MgBe₃O₄ (magnesium beryllium oxide) (P3m1) by SevenNet-l3i5 (machine-learned potential) -> bulk elastic modulus 171 GPa
MgLaGa intermetallic (P-62m) by PBE+D3(BJ) -> calculated band gap 0.00 eV
Cu₃Sn intermetallic (P6₃/mmc), Au_Cu, 1 in 18 by GGA-PBEsol -> lattice parameter a 5.509 Å, cell length c 4.289 Å, average distance from the dopant site to its 12 nearest neighbors 2.755 Å, change in cell volume per atom 2.141 %
MgInAlO₄ (magnesium indium aluminum oxide) (Imma), neutral V_In, 28-atom cell by r²SCAN -> net μ_spin per cell 3 Bohr magnetons, maximum site-projected spin moment 0.445 Bohr magnetons
Cs₂AgGaCl₆ (cesium silver gallium chloride) (P-3m1), (11-20) surface, 14.8 Å film by GGA-PBE -> calculated band gap 2.25 eV
Hg₃SeTe₂ (1 0 0) surface (I-4m2), 4.5 Å film by r²SCAN -> mean nearest-neighbor separation 2.691 Å, height difference between the highest and lowest nuclei in the film 3.120 Å, shortest interatomic distance 2.595 Å
A15 Cr₃Si, neutral Cr_Si, 32-atom cell by r²SCAN -> average outward displacement of the defect's nearest neighbors -0.003 Å, max. displacement of host atoms 0.017 Å
ordered LiTa₀.₅Nb₀.₅O₃ (0 1 0) surface (Amm2), 13.1 Å film by LDA -> calculated smallest valence-to-conduction band gap at the same k-point 3.329 eV